the first transition state in the aqueous cleavage of the Si-C bond of Si(OH)3-CH3 (a cluster model of a low-k organosilicate) by F⁻, 2 further explicit waters, etchant at 1 mol/L, associative path; at this point: Si-F forms by ωB97M-V/SMD//B3LYP-D4 → WBI(Si–C_leaving) 0.78, IAO partial charge of the central Si 1.82 e, IAO atomic charge on the departing C atom -0.93 e, Wiberg bond index of the forming Si–F bond 0.21